Computed values

* L10 PtMn: DFT (PBE) (remark: not the ground state) softest optical mode frequency at q = 0 (negative if unstable) 175.0 cm-1